DFT results

We ran r2SCAN+rVV10 on an antipolar o-ZrO2 (001) film (Pbca, freestanding, 6 cation layers thick) (indexed on a 10.1 × 5.3 × 5.1 Å cell, bare, doped with 1 Ge for Zr per 53 Å² cell, dopants in the middle layers) (remark: not checked against measurements) and found that its energy of solution of germanium from rutile GeO2, forming monoclinic ZrO2 is 1.114 eV per Ge and its unsigned change in vacuum-level step relative to the undoped film is 0.14 eV.